First-principles data

[HSE06] Ag₅Pt₂ in #139: density of states N(E) averaged over approximately EF ± 0.2 eV = 0.377 states/eV per atom
[r2SCAN] Ir2PdZn5 in I4/mmm: density of states N(E) averaged over approximately EF ± 0.2 eV = 0.256 states/eV per atom